{"compound": "I/TiN(100) with 2.8 I atoms nm⁻² adsorbed on the originally clean surface", "system": "0.71 nm² supercell", "method": "r2SCAN+rVV10", "remark": "from a provisional projection", "average I–Ti ICOHP of added I bonded to 1 Ti [eV]": -3.18, "mean I-Ti bond order (ICOBI) for added I bonded to 1 Ti": 0.74}